Relaxed structures from a DFT study of the ligand transfer F* + BCl3 → Cl* + BFCl2, which hands Cl to a top Hf atom (originally bonded to 6 F; already with 2 Cl in place of as many F) on HfF4(100)

They can include metastable forms and reference structures, such as a clean host or a free molecule. Learned potentials proposed many of the starting structures, and made any amorphous part.

A slab (Cl2F126Hf32), relaxed in r2SCAN+rVV10 with the first 54 atoms held:
160
Lattice="12.5099 0 0 -3.1301 12.1119 0 0 0 30" pbc="T T F"
F 6.862 3.337 6
F -0.847 4.198 6.009
F -0.958 9.393 6
F 3.844 10.254 6.009
F 12.185 1.041 6.611
F 3.534 3.062 6.595
F 4.365 7.097 6.611
F 8.224 9.118 6.595
F 9.27 5.714 6.898
F 1.45 11.769 6.898
F 7.005 0.626 7.086
F -0.815 6.682 7.086
F 9.272 3.13 7.294
F 1.452 9.186 7.294
Hf 7.364 2.529 7.61
Hf 10.753 4.718 7.566
Hf -0.456 8.585 7.61
Hf 2.933 10.774 7.566
F 1.586 2.205 8.095
F 6.276 8.261 8.095
F 4.196 5.037 8.199
F 8.885 11.093 8.199
F 5.468 2.561 8.308
F 10.158 8.617 8.308
F 11.482 2.902 8.389
F 3.661 8.958 8.389
Hf -0.117 1.059 8.47
Hf 3.429 3.119 8.461
Hf 4.573 7.115 8.47
Hf 8.118 9.175 8.461
F 7.421 4.031 8.985
F -0.319 5.206 9.028
F -0.399 10.087 8.985
F 4.371 11.262 9.028
F 1.973 4.347 9.243
F 6.662 10.404 9.243
F 10.512 0.708 9.254
F 3.602 1.217 9.28
F 8.157 1.512 9.276
F 6.129 6.044 9.302
F 2.691 6.764 9.254
F 8.292 7.274 9.28
F 0.337 7.568 9.277
F -1.691 12.1 9.302
F 9.638 5.04 9.384
F 1.818 11.096 9.384
F 0.243 1.979 10.409
F 4.248 3.604 10.396
Hf 7.881 5.522 10.368
Hf 1.084 5.927 10.354
F 4.932 8.034 10.409
F 8.938 9.661 10.396
Hf 0.06 11.578 10.368
Hf 5.774 11.983 10.354
F 7.153 0.312 11.408
F 6.285 4.603 11.421
F 2.784 5.403 11.411
F -0.676 6.356 11.398
F -1.535 10.651 11.407
F 7.472 11.458 11.411
F 4.668 0.397 11.498
F 2.287 0.915 11.519
F 9.425 1.51 11.528
F 8.657 3.917 11.469
F 0.613 4.206 11.458
F 9.341 6.451 11.513
F 6.975 6.979 11.521
F 1.624 7.573 11.505
F 0.844 9.983 11.477
F 5.303 10.261 11.458
F 0.001 0.391 12.349
Hf 0.911 2.267 12.332
F 2.777 3.079 12.348
Hf 4.384 4.426 12.313
Hf 5.607 8.328 12.337
Hf 9.078 10.484 12.307
F 4.691 6.448 12.357
F 7.474 9.143 12.364
F 11.414 2.582 12.701
F 3.61 8.637 12.701
F 9.847 8.628 12.74
F 5.162 2.574 12.751
F -0.269 8.124 13.048
Hf 5.964 0.708 13.109
F 7.548 2.076 13.112
Hf 9.422 2.88 13.139
F 10.321 4.762 13.081
Hf 10.65 6.773 13.107
Hf 1.618 8.915 13.128
F 2.511 10.81 13.089
F 0.882 3.587 13.939
F 5.682 4.78 13.949
F -0.211 5.773 13.902
F 5.608 9.664 13.947
F -2.1 10.81 13.915
F 4.495 11.831 13.91
F 4.008 0.502 13.967
F 9.75 0.998 14.026
F 1.615 1.214 14.026
F 8.075 4.206 14.041
F 3.16 4.885 13.956
F 8.718 6.593 14.043
F 1.902 7.031 14
F 6.296 7.278 14.048
F 7.882 10.981 13.965
F 0.28 10.192 14.063
F 6.063 1.415 15.037
F -1.682 7.514 15.017
F 2.423 9.232 15.041
F 10.172 3.223 15.058
Hf 1.414 5.248 15.055
Hf 7.128 5.704 15.126
Hf 6.137 11.334 15.067
Hf -0.653 11.736 15.083
F 8.303 0.79 16.119
F 2.299 3.674 16.072
F -0.196 4.442 16.137
F 7.091 9.786 16.069
F -2.447 12.088 16.132
F 6.722 3.921 16.195
F 8.867 5.247 16.248
F 5.367 6.04 16.239
F 0.513 6.809 16.152
F -1.048 10.014 16.233
F 4.565 10.491 16.159
F 1.135 11.274 16.175
F 2.81 6.087 16.316
F 10.577 0.08 16.442
F 2.827 1.151 16.41
F 7.456 7.264 16.477
Hf 6.874 2.01 16.976
Hf 10.443 4.145 16.989
Hf -0.897 8.077 16.962
F 9.599 8.498 16.975
Hf 2.683 10.165 16.964
F 4.863 2.41 17.076
F 11.529 2.33 17.155
F 8.791 2.905 17.247
F 3.805 8.34 17.15
F 1.018 8.946 17.213
F 10.885 6.155 17.337
F 6.224 0.064 17.352
Hf 12.024 0.491 17.81
Hf 2.9 2.644 17.882
Hf 4.063 6.467 17.869
Hf 7.722 8.782 17.883
F 3.994 4.471 18.132
F 8.823 10.609 18.098
F 1.294 1.202 18.371
F 1.5 3.763 18.537
F 6.29 9.866 18.52
F 6.857 2.197 18.837
F -0.947 8.287 18.818
F 2.745 10.078 18.831
F 10.519 4.068 18.855
Cl 6.1 6.898 19.087
F 11.104 0.73 19.422
F 3.645 1.942 19.455
Cl 2.472 6.799 19.504
F 8.622 8.262 19.45

A slab (BCl5F126Hf32), relaxed in r2SCAN+rVV10 with the first 54 atoms held:
164
Lattice="12.5099 0 0 -3.1301 12.1119 0 0 0 30" pbc="T T F"
F 6.862 3.337 6
F -0.847 4.198 6.009
F -0.958 9.393 6
F 3.844 10.254 6.009
F 12.185 1.041 6.611
F 3.534 3.062 6.595
F 4.365 7.097 6.611
F 8.224 9.118 6.595
F 9.27 5.714 6.898
F 1.45 11.769 6.898
F 7.005 0.626 7.086
F -0.815 6.682 7.086
F 9.272 3.13 7.294
F 1.452 9.186 7.294
Hf 7.364 2.529 7.61
Hf 10.753 4.718 7.566
Hf -0.456 8.585 7.61
Hf 2.933 10.774 7.566
F 1.586 2.205 8.095
F 6.276 8.261 8.095
F 4.196 5.037 8.199
F 8.885 11.093 8.199
F 5.468 2.561 8.308
F 10.158 8.617 8.308
F 11.482 2.902 8.389
F 3.661 8.958 8.389
Hf -0.117 1.059 8.47
Hf 3.429 3.119 8.461
Hf 4.573 7.115 8.47
Hf 8.118 9.175 8.461
F 7.421 4.031 8.985
F -0.319 5.206 9.028
F -0.399 10.087 8.985
F 4.371 11.262 9.028
F 1.973 4.347 9.243
F 6.662 10.404 9.243
F 10.512 0.708 9.254
F 3.602 1.217 9.28
F 8.157 1.512 9.276
F 6.129 6.044 9.302
F 2.691 6.764 9.254
F 8.292 7.274 9.28
F 0.337 7.568 9.277
F -1.691 12.1 9.302
F 9.638 5.04 9.384
F 1.818 11.096 9.384
F 0.243 1.979 10.409
F 4.248 3.604 10.396
Hf 7.881 5.522 10.368
Hf 1.084 5.927 10.354
F 4.932 8.034 10.409
F 8.938 9.661 10.396
Hf 0.06 11.578 10.368
Hf 5.774 11.983 10.354
F 7.153 0.311 11.409
F 6.285 4.603 11.421
F 2.783 5.403 11.412
F -0.675 6.358 11.399
F -1.535 10.651 11.407
F 7.472 11.458 11.411
F 4.668 0.397 11.498
F 2.287 0.915 11.519
F 9.426 1.51 11.528
F 8.657 3.918 11.471
F 0.612 4.206 11.458
F 9.342 6.451 11.512
F 6.975 6.98 11.522
F 1.625 7.573 11.506
F 0.844 9.981 11.475
F 5.303 10.26 11.457
F 0.001 0.391 12.348
Hf 0.911 2.267 12.331
F 2.778 3.08 12.349
Hf 4.384 4.427 12.312
Hf 5.608 8.328 12.336
Hf 9.078 10.484 12.306
F 4.692 6.448 12.356
F 7.475 9.142 12.366
F 5.162 2.574 12.75
F 11.414 2.582 12.702
F 3.611 8.636 12.702
F 9.849 8.629 12.739
Hf 5.965 0.708 13.108
F 7.548 2.077 13.108
Hf 9.422 2.88 13.139
F 10.32 4.762 13.083
Hf 10.649 6.773 13.107
F -0.267 8.123 13.055
Hf 1.618 8.915 13.126
F 2.513 10.809 13.086
F 0.883 3.588 13.94
F 5.683 4.781 13.95
F -0.21 5.772 13.901
F 5.609 9.666 13.947
F -2.101 10.809 13.915
F 4.494 11.831 13.913
F 4.011 0.503 13.969
F 9.748 0.999 14.028
F 1.616 1.213 14.025
F 8.075 4.203 14.046
F 3.161 4.886 13.957
F 8.714 6.593 14.039
F 1.905 7.031 14.001
F 6.293 7.279 14.05
F 7.881 10.984 13.964
F 0.28 10.196 14.056
F 6.066 1.421 15.035
F -1.687 7.508 15.02
F 2.42 9.234 15.04
F 10.177 3.223 15.058
Hf 1.415 5.249 15.053
Hf 7.128 5.706 15.128
Hf 6.138 11.333 15.069
Hf -0.653 11.735 15.08
F 8.304 0.788 16.123
F 2.303 3.669 16.068
F -0.191 4.443 16.14
F 0.514 6.813 16.149
F 7.095 9.785 16.066
F -2.444 12.088 16.133
F 6.725 3.926 16.2
F 8.872 5.25 16.247
F 5.368 6.04 16.245
F -1.049 10.01 16.226
F 4.566 10.488 16.161
F 1.131 11.271 16.174
F 2.807 6.082 16.324
F 10.58 0.079 16.444
F 2.829 1.153 16.405
F 7.458 7.265 16.476
Hf 6.875 2.011 16.973
Hf 10.445 4.145 16.987
Hf -0.897 8.076 16.962
F 9.599 8.496 16.977
Hf 2.683 10.164 16.964
F 4.865 2.419 17.066
F 3.799 8.337 17.147
F 11.532 2.331 17.157
F 8.791 2.906 17.244
F 1.017 8.948 17.216
F 6.219 0.064 17.343
F 10.89 6.153 17.341
Hf 12.027 0.492 17.811
Hf 2.901 2.644 17.871
Hf 4.06 6.466 17.877
Hf 7.723 8.787 17.884
F 3.987 4.469 18.132
F 8.838 10.61 18.099
F 1.299 1.202 18.37
F 1.5 3.756 18.533
F 6.307 9.896 18.518
F 6.858 2.184 18.836
F -0.947 8.285 18.819
F 2.748 10.082 18.831
F 10.508 4.068 18.855
Cl 6.098 6.941 19.079
F 11.108 0.732 19.423
F 3.67 1.904 19.426
Cl 2.473 6.813 19.51
F 8.624 8.266 19.451
Cl 5.405 4.168 21.214
Cl 2.484 3.736 21.817
B 4.132 3.179 21.888
Cl 4.524 1.683 22.672

A slab (BCl5F126Hf32), relaxed in r2SCAN+rVV10 with the first 54 atoms held:
164
Lattice="12.5099 0 0 -3.1301 12.1119 0 0 0 30" pbc="T T F"
F 6.862 3.337 6
F -0.847 4.198 6.009
F -0.958 9.393 6
F 3.844 10.254 6.009
F 12.185 1.041 6.611
F 3.534 3.062 6.595
F 4.365 7.097 6.611
F 8.224 9.118 6.595
F 9.27 5.714 6.898
F 1.45 11.769 6.898
F 7.005 0.626 7.086
F -0.815 6.682 7.086
F 9.272 3.13 7.294
F 1.452 9.186 7.294
Hf 7.364 2.529 7.61
Hf 10.753 4.718 7.566
Hf -0.456 8.585 7.61
Hf 2.933 10.774 7.566
F 1.586 2.205 8.095
F 6.276 8.261 8.095
F 4.196 5.037 8.199
F 8.885 11.093 8.199
F 5.468 2.561 8.308
F 10.158 8.617 8.308
F 11.482 2.902 8.389
F 3.661 8.958 8.389
Hf -0.117 1.059 8.47
Hf 3.429 3.119 8.461
Hf 4.573 7.115 8.47
Hf 8.118 9.175 8.461
F 7.421 4.031 8.985
F -0.319 5.206 9.028
F -0.399 10.087 8.985
F 4.371 11.262 9.028
F 1.973 4.347 9.243
F 6.662 10.404 9.243
F 10.512 0.708 9.254
F 3.602 1.217 9.28
F 8.157 1.512 9.276
F 6.129 6.044 9.302
F 2.691 6.764 9.254
F 8.292 7.274 9.28
F 0.337 7.568 9.277
F -1.691 12.1 9.302
F 9.638 5.04 9.384
F 1.818 11.096 9.384
F 0.243 1.979 10.409
F 4.248 3.604 10.396
Hf 7.881 5.522 10.368
Hf 1.084 5.927 10.354
F 4.932 8.034 10.409
F 8.938 9.661 10.396
Hf 0.06 11.578 10.368
Hf 5.774 11.983 10.354
F 7.153 0.315 11.41
F 6.285 4.602 11.421
F 2.783 5.402 11.411
F -0.676 6.355 11.397
F -1.535 10.651 11.406
F 7.472 11.46 11.41
F 4.669 0.398 11.498
F 2.287 0.916 11.52
F 9.424 1.511 11.528
F 8.658 3.916 11.467
F 0.613 4.205 11.457
F 9.341 6.449 11.515
F 6.975 6.98 11.52
F 1.626 7.571 11.509
F 0.843 9.983 11.479
F 5.302 10.262 11.457
F 0.003 0.39 12.349
Hf 0.911 2.266 12.332
Hf 4.384 4.427 12.312
Hf 5.608 8.329 12.335
Hf 9.079 10.484 12.306
F 2.778 3.079 12.352
F 4.691 6.448 12.354
F 7.474 9.144 12.362
F 11.414 2.58 12.702
F 3.611 8.636 12.702
F 9.847 8.628 12.739
F 5.162 2.573 12.753
F -0.269 8.127 13.042
Hf 5.963 0.706 13.109
F 7.547 2.076 13.123
Hf 9.422 2.881 13.137
F 10.326 4.762 13.083
Hf 10.652 6.774 13.107
Hf 1.618 8.915 13.128
F 2.509 10.809 13.086
F 0.881 3.589 13.938
F 5.679 4.779 13.946
F -0.206 5.778 13.902
F 5.611 9.663 13.947
F -2.095 10.808 13.915
F 4.495 11.827 13.908
F 4.003 0.496 13.965
F 9.751 0.996 14.023
F 1.613 1.213 14.03
F 8.075 4.215 14.028
F 3.157 4.892 13.955
F 8.724 6.596 14.047
F 1.901 7.04 14.013
F 6.298 7.276 14.042
F 7.885 10.983 13.962
F 0.284 10.183 14.079
F 6.056 1.399 15.043
F -1.676 7.521 15.018
F 2.438 9.241 15.041
F 10.162 3.22 15.058
Hf 1.414 5.247 15.059
Hf 7.129 5.703 15.121
Hf 6.14 11.336 15.064
Hf -0.654 11.735 15.088
F 8.298 0.791 16.117
F 2.297 3.668 16.067
F -0.204 4.44 16.131
F 7.101 9.792 16.063
F -2.45 12.085 16.136
F 6.722 3.909 16.178
F 5.37 6.035 16.23
F 0.513 6.802 16.162
F -1.047 10.018 16.246
F 4.569 10.493 16.158
F 1.144 11.278 16.179
F 8.859 5.243 16.252
F 2.807 6.079 16.331
F 10.576 0.089 16.437
F 2.822 1.145 16.419
F 7.458 7.272 16.46
Hf 6.869 2.008 16.977
Hf 10.438 4.143 16.99
Hf -0.894 8.076 16.965
F 9.603 8.494 16.988
Hf 2.691 10.162 16.957
F 4.856 2.406 17.069
F 3.814 8.334 17.139
F 11.527 2.333 17.158
F 8.788 2.901 17.249
F 1.025 8.945 17.206
F 10.878 6.155 17.335
F 6.231 0.058 17.376
Hf 12.017 0.493 17.813
Hf 2.896 2.648 17.883
Hf 4.076 6.466 17.871
Hf 7.716 8.779 17.88
F 3.995 4.47 18.128
F 8.807 10.61 18.094
F 1.284 1.209 18.378
F 1.499 3.775 18.53
F 6.256 9.841 18.489
F 6.841 2.239 18.834
F -0.932 8.279 18.822
F 2.763 10.044 18.829
F 10.514 4.071 18.857
Cl 6.139 6.851 19.062
F 11.073 0.72 19.412
F 3.642 1.96 19.461
Cl 2.527 6.818 19.539
F 8.606 8.293 19.463
Cl 3.829 12.09 21.088
Cl 4.929 9.31 21.486
B 3.587 10.423 21.518
Cl 2.018 9.865 22.024

A slab (BCl5F126Hf32), relaxed in r2SCAN+rVV10 with the first 54 atoms held:
164
Lattice="12.5099 0 0 -3.1301 12.1119 0 0 0 30" pbc="T T F"
F 6.862 3.337 6
F -0.847 4.198 6.009
F -0.958 9.393 6
F 3.844 10.254 6.009
F 12.185 1.041 6.611
F 3.534 3.062 6.595
F 4.365 7.097 6.611
F 8.224 9.118 6.595
F 9.27 5.714 6.898
F 1.45 11.769 6.898
F 7.005 0.626 7.086
F -0.815 6.682 7.086
F 9.272 3.13 7.294
F 1.452 9.186 7.294
Hf 7.364 2.529 7.61
Hf 10.753 4.718 7.566
Hf -0.456 8.585 7.61
Hf 2.933 10.774 7.566
F 1.586 2.205 8.095
F 6.276 8.261 8.095
F 4.196 5.037 8.199
F 8.885 11.093 8.199
F 5.468 2.561 8.308
F 10.158 8.617 8.308
F 11.482 2.902 8.389
F 3.661 8.958 8.389
Hf -0.117 1.059 8.47
Hf 3.429 3.119 8.461
Hf 4.573 7.115 8.47
Hf 8.118 9.175 8.461
F 7.421 4.031 8.985
F -0.319 5.206 9.028
F -0.399 10.087 8.985
F 4.371 11.262 9.028
F 1.973 4.347 9.243
F 6.662 10.404 9.243
F 10.512 0.708 9.254
F 3.602 1.217 9.28
F 8.157 1.512 9.276
F 6.129 6.044 9.302
F 2.691 6.764 9.254
F 8.292 7.274 9.28
F 0.337 7.568 9.277
F -1.691 12.1 9.302
F 9.638 5.04 9.384
F 1.818 11.096 9.384
F 0.243 1.979 10.409
F 4.248 3.604 10.396
Hf 7.881 5.522 10.368
Hf 1.084 5.927 10.354
F 4.932 8.034 10.409
F 8.938 9.661 10.396
Hf 0.06 11.578 10.368
Hf 5.774 11.983 10.354
F 7.166 0.312 11.433
F 6.287 4.598 11.424
F 2.793 5.404 11.409
F -0.685 6.354 11.385
F 0.835 9.961 11.437
F -1.536 10.655 11.413
F 7.467 11.459 11.41
F 4.662 0.421 11.493
F 2.285 0.92 11.511
F 9.424 1.526 11.512
F 8.669 3.925 11.474
F 0.612 4.208 11.455
F 9.336 6.434 11.532
F 6.973 6.973 11.526
F 1.626 7.554 11.518
F 5.3 10.258 11.456
F -0.004 0.388 12.344
Hf 0.912 2.264 12.33
Hf 4.391 4.433 12.32
Hf 5.605 8.328 12.338
Hf 9.074 10.48 12.307
F 2.78 3.086 12.351
F 4.697 6.455 12.369
F 7.47 9.135 12.355
F 11.408 2.573 12.716
F 3.608 8.629 12.702
F 9.847 8.617 12.744
F 5.159 2.59 12.771
F -0.268 8.13 13.032
F 2.511 10.812 12.995
Hf 5.943 0.715 13.115
F 7.538 2.079 13.123
Hf 9.413 2.878 13.139
F 10.339 4.758 13.133
Hf 10.671 6.765 13.101
Hf 1.613 8.929 13.107
F 0.888 3.58 13.928
F -0.152 5.776 13.867
F 5.581 9.678 13.938
F -2.134 10.799 13.917
F 7.852 10.96 13.948
F 4.034 0.496 13.994
F 9.686 0.957 13.969
F 1.632 1.199 14.004
F 8.077 4.244 14.017
F 5.691 4.825 13.973
F 3.161 4.904 13.958
F 0.264 10.232 13.995
F 4.405 11.818 13.999
F 8.746 6.629 14.081
F 1.913 7.074 14.064
F 6.319 7.302 14.077
F 6.059 1.466 15.05
F -1.603 7.453 15.015
F 2.392 9.333 14.995
F 10.113 3.146 15.081
Hf 1.428 5.228 15.064
Hf 6.111 11.34 15.058
Hf -0.682 11.724 15.092
Hf 7.176 5.734 15.151
F 2.276 3.616 16.034
F 7.069 9.761 16.04
F -0.216 4.375 16.098
F -1.058 9.925 16.148
F -2.442 12.095 16.117
F 8.313 0.773 16.167
F 6.735 3.917 16.17
F 8.906 5.217 16.247
F 0.569 6.751 16.216
F 4.588 10.438 16.23
F 1.076 11.24 16.205
F 10.664 0.094 16.274
F 5.428 6.059 16.307
F 2.854 1.149 16.382
F 2.841 5.973 16.39
F 7.483 7.268 16.594
F 9.608 8.37 16.86
Hf 2.658 10.152 16.945
Hf 6.844 2.011 16.972
Hf 10.456 4.07 17.02
Hf -0.862 8.023 16.954
F 3.5 8.217 16.977
F 4.847 2.435 17.123
F 6.191 0.057 17.309
F 11.449 2.237 17.27
F 8.745 2.9 17.301
F -1.576 6.096 17.339
F 0.982 8.943 17.257
Hf 7.934 8.991 17.808
Hf 11.955 0.304 17.868
Hf 2.818 2.628 17.868
Hf 4.129 6.489 17.872
F 3.895 4.482 18.126
F 9.513 10.489 18.053
F 1.241 1.174 18.28
F 7.245 10.849 18.347
F 1.415 3.759 18.496
Cl 5.639 8.37 18.749
F -1.038 8.264 18.802
F 2.81 10.049 18.811
F 6.813 2.132 18.859
F 10.46 4.088 18.892
Cl 6.6 5.329 19.046
F 8.526 8.175 19.391
F 3.562 1.935 19.454
F 11.44 0.772 19.607
Cl 2.711 6.801 19.671
B 6.531 4.371 20.571
Cl 8.037 3.919 21.251
Cl 5 4.06 21.279

A slab (Cl3F125Hf32), relaxed in r2SCAN+rVV10 with the first 54 atoms held:
160
Lattice="12.5099 0 0 -3.1301 12.1119 0 0 0 30" pbc="T T F"
F 6.862 3.337 6
F -0.847 4.198 6.009
F -0.958 9.393 6
F 3.844 10.254 6.009
F 12.185 1.041 6.611
F 3.534 3.062 6.595
F 4.365 7.097 6.611
F 8.224 9.118 6.595
F 9.27 5.714 6.898
F 1.45 11.769 6.898
F 7.005 0.626 7.086
F -0.815 6.682 7.086
F 9.272 3.13 7.294
F 1.452 9.186 7.294
Hf 7.364 2.529 7.61
Hf 10.753 4.718 7.566
Hf -0.456 8.585 7.61
Hf 2.933 10.774 7.566
F 1.586 2.205 8.095
F 6.276 8.261 8.095
F 4.196 5.037 8.199
F 8.885 11.093 8.199
F 5.468 2.561 8.308
F 10.158 8.617 8.308
F 11.482 2.902 8.389
F 3.661 8.958 8.389
Hf -0.117 1.059 8.47
Hf 3.429 3.119 8.461
Hf 4.573 7.115 8.47
Hf 8.118 9.175 8.461
F 7.421 4.031 8.985
F -0.319 5.206 9.028
F -0.399 10.087 8.985
F 4.371 11.262 9.028
F 1.973 4.347 9.243
F 6.662 10.404 9.243
F 10.512 0.708 9.254
F 3.602 1.217 9.28
F 8.157 1.512 9.276
F 6.129 6.044 9.302
F 2.691 6.764 9.254
F 8.292 7.274 9.28
F 0.337 7.568 9.277
F -1.691 12.1 9.302
F 9.638 5.04 9.384
F 1.818 11.096 9.384
F 0.243 1.979 10.409
F 4.248 3.604 10.396
Hf 7.881 5.522 10.368
Hf 1.084 5.927 10.354
F 4.932 8.034 10.409
F 8.938 9.661 10.396
Hf 0.06 11.578 10.368
Hf 5.774 11.983 10.354
F 7.167 0.306 11.439
F 6.28 4.596 11.417
F 2.778 5.4 11.434
F -0.676 6.356 11.4
F 0.846 9.951 11.421
F -1.528 10.654 11.425
F 7.477 11.464 11.395
F 4.664 0.41 11.496
F 2.284 0.917 11.516
F 9.423 1.529 11.511
F 8.666 3.928 11.47
F 0.603 4.204 11.461
F 9.337 6.44 11.534
F 6.968 6.967 11.52
F 1.633 7.559 11.5
F 5.306 10.26 11.45
F 0.002 0.389 12.35
Hf 0.906 2.267 12.335
F 2.771 3.083 12.34
Hf 4.39 4.431 12.327
Hf 5.61 8.326 12.334
F 7.477 9.13 12.338
Hf 9.074 10.48 12.299
F 4.684 6.453 12.374
F 11.408 2.572 12.738
F 3.611 8.63 12.689
F 9.865 8.628 12.748
F 5.147 2.582 12.763
F 2.518 10.808 13.008
Hf 5.951 0.719 13.116
F 7.527 2.095 13.103
Hf 9.401 2.893 13.141
F 10.34 4.758 13.12
Hf 10.66 6.764 13.119
F -0.251 8.106 13.062
Hf 1.62 8.915 13.087
F 5.695 4.818 13.949
F -0.169 5.764 13.904
F 5.578 9.695 13.917
F 0.241 10.249 13.912
F -2.166 10.815 13.949
F 7.838 10.964 13.907
F 4.053 0.502 13.992
F 9.668 0.97 13.96
F 1.649 1.193 14.016
F 0.9 3.571 13.957
F 8.074 4.26 14.023
F 3.171 4.812 14.022
F 1.936 7.016 14.026
F 6.331 7.318 14.048
F 4.394 11.843 14.031
F 8.744 6.634 14.088
F -1.615 7.456 15.031
F 2.347 9.277 14.975
Hf 6.124 11.341 15.047
F 6.07 1.521 15.05
F 10.081 3.164 15.09
Hf 1.427 5.234 15.081
Hf -0.648 11.694 15.053
Hf 7.137 5.757 15.179
F 7.094 9.785 16.014
F -0.263 4.398 16.124
F -1.06 9.913 16.111
F 1.083 11.169 16.146
F 0.82 0.04 16.219
F 10.765 0.102 16.154
F 8.388 0.781 16.207
F 2.064 3.569 16.222
F 6.737 3.923 16.162
F 5.345 6.118 16.18
F 0.575 6.761 16.22
F 4.605 10.444 16.204
F 3.019 1.127 16.345
F 8.878 5.257 16.269
F 2.856 5.893 16.406
F 7.448 7.3 16.598
F 9.592 8.384 16.89
Hf 2.684 10.107 16.933
Hf 6.911 2.009 16.968
Hf 10.418 4.116 17.021
Hf -0.872 8.038 16.97
F 3.532 8.215 16.952
F 6.167 0.064 17.183
F 4.884 2.564 17.174
F 11.319 2.232 17.259
F 8.73 2.946 17.347
F 0.981 8.941 17.269
F 10.921 6.129 17.36
Hf 11.954 0.338 17.814
Hf 2.974 2.524 17.811
Hf 7.9 9.022 17.824
Hf 4.167 6.449 17.942
F 9.515 10.537 18.037
F 1.154 1.627 18.151
F 3.264 4.413 18.345
F 7.254 10.972 18.268
Cl 5.623 8.507 18.72
F 6.855 1.953 18.836
F -1.041 8.306 18.813
F 2.798 10.128 18.798
F 10.565 4.104 18.888
Cl 5.94 5.272 18.991
F 3.498 1.714 19.417
F 8.539 8.286 19.419
F 11.647 0.752 19.612
Cl 2.636 6.98 19.609

A slab (BCl5F126Hf32), relaxed in r2SCAN+rVV10 with the first 54 atoms held:
164
Lattice="12.5099 0 0 -3.1301 12.1119 0 0 0 30" pbc="T T F"
F 6.862 3.337 6
F -0.847 4.198 6.009
F -0.958 9.393 6
F 3.844 10.254 6.009
F 12.185 1.041 6.611
F 3.534 3.062 6.595
F 4.365 7.097 6.611
F 8.224 9.118 6.595
F 9.27 5.714 6.898
F 1.45 11.769 6.898
F 7.005 0.626 7.086
F -0.815 6.682 7.086
F 9.272 3.13 7.294
F 1.452 9.186 7.294
Hf 7.364 2.529 7.61
Hf 10.753 4.718 7.566
Hf -0.456 8.585 7.61
Hf 2.933 10.774 7.566
F 1.586 2.205 8.095
F 6.276 8.261 8.095
F 4.196 5.037 8.199
F 8.885 11.093 8.199
F 5.468 2.561 8.308
F 10.158 8.617 8.308
F 11.482 2.902 8.389
F 3.661 8.958 8.389
Hf -0.117 1.059 8.47
Hf 3.429 3.119 8.461
Hf 4.573 7.115 8.47
Hf 8.118 9.175 8.461
F 7.421 4.031 8.985
F -0.319 5.206 9.028
F -0.399 10.087 8.985
F 4.371 11.262 9.028
F 1.973 4.347 9.243
F 6.662 10.404 9.243
F 10.512 0.708 9.254
F 3.602 1.217 9.28
F 8.157 1.512 9.276
F 6.129 6.044 9.302
F 2.691 6.764 9.254
F 8.292 7.274 9.28
F 0.337 7.568 9.277
F -1.691 12.1 9.302
F 9.638 5.04 9.384
F 1.818 11.096 9.384
F 0.243 1.979 10.409
F 4.248 3.604 10.396
Hf 7.881 5.522 10.368
Hf 1.084 5.927 10.354
F 4.932 8.034 10.409
F 8.938 9.661 10.396
Hf 0.06 11.578 10.368
Hf 5.774 11.983 10.354
F 7.156 0.313 11.413
F 6.285 4.603 11.421
F 2.784 5.401 11.409
F -0.672 6.354 11.408
F -1.533 10.652 11.411
F 7.471 11.459 11.412
F 4.668 0.397 11.498
F 2.288 0.917 11.523
F 9.428 1.514 11.519
F 8.656 3.914 11.46
F 0.615 4.203 11.454
F 9.343 6.452 11.515
F 6.976 6.98 11.516
F 1.623 7.566 11.514
F 0.844 9.976 11.469
F 5.301 10.261 11.455
F 0.002 0.39 12.346
Hf 0.912 2.264 12.335
Hf 4.383 4.427 12.311
Hf 5.608 8.33 12.333
Hf 9.08 10.484 12.308
F 2.78 3.079 12.364
F 4.693 6.448 12.353
F 7.476 9.142 12.358
F 5.165 2.574 12.747
F 11.415 2.578 12.701
F 3.609 8.631 12.699
F 9.851 8.631 12.746
Hf 5.961 0.708 13.113
F 7.547 2.075 13.111
Hf 9.421 2.879 13.125
F 10.323 4.761 13.07
Hf 10.648 6.775 13.114
F -0.268 8.122 13.062
Hf 1.617 8.919 13.126
F 2.514 10.81 13.076
F 0.875 3.6 13.929
F 5.674 4.774 13.947
F -0.228 5.775 13.93
F 5.608 9.667 13.94
F -2.105 10.819 13.926
F 4.488 11.834 13.924
F 4.007 0.513 13.969
F 9.744 0.995 14.013
F 1.598 1.211 14.046
F 8.067 4.21 14.018
F 3.157 4.909 13.955
F 8.73 6.59 14.045
F 1.894 7.037 14.024
F 6.309 7.274 14.032
F 0.281 10.207 14.044
F 7.882 10.974 13.961
F 6.071 1.419 15.046
F 10.154 3.225 15.044
F -1.687 7.533 15.038
F 2.439 9.24 15.027
Hf 1.413 5.248 15.058
Hf 7.13 5.696 15.113
Hf 6.143 11.335 15.066
Hf -0.649 11.735 15.101
F 2.322 3.642 16.009
F 8.325 0.786 16.141
F 7.069 9.774 16.064
F 1.153 11.267 16.146
F 6.706 3.914 16.19
F -0.176 4.412 16.152
F 8.855 5.225 16.241
F 5.364 6.07 16.201
F 0.502 6.795 16.164
F -1.036 9.963 16.205
F 4.564 10.491 16.151
F -2.406 12.03 16.216
F 10.627 0.076 16.394
F 2.847 1.154 16.41
F 2.782 6.04 16.392
F 7.481 7.266 16.436
Hf 6.883 2.003 16.98
Hf 10.442 4.125 16.977
Hf -0.892 8.059 16.977
Hf 2.688 10.162 16.952
F 11.456 2.297 17.108
F 4.869 2.386 17.1
F 3.807 8.326 17.134
F 9.614 8.475 17.072
F 1.03 8.929 17.169
F 8.775 2.914 17.265
F 10.872 6.138 17.294
F 6.23 0.055 17.356
Hf 12.01 0.489 17.841
Hf 2.915 2.72 17.837
Hf 4.11 6.471 17.874
Hf 7.665 8.757 17.879
F 8.657 10.6 18.046
F 4.121 4.473 18.117
F 1.164 1.554 18.206
F 1.667 4.014 18.494
F 6.12 9.708 18.465
F -0.152 11.363 18.628
F 6.849 2.182 18.845
F 10.553 4.069 18.845
F 2.731 10.058 18.822
Cl 6.218 6.744 19.032
F 10.85 0.779 19.289
Cl -0.843 8.222 19.307
F 3.496 1.876 19.436
F 8.514 8.397 19.524
Cl 2.683 6.856 19.638
B -0.472 11.368 19.91
Cl -2.185 11.626 20.298
Cl 0.683 11.126 21.149
